DFT results

baddeleyite (zirconium oxide), Tc substituting for Zr (Tc_Zr), net magnetization 2 μB (q = +1), 3 μB (q = 0) by r²SCAN (remark: the host also self-traps holes; such barriers missed their lab check, and real ones can be far lower) => Marcus capture barrier (hole capture at charge 0) 0.01 eV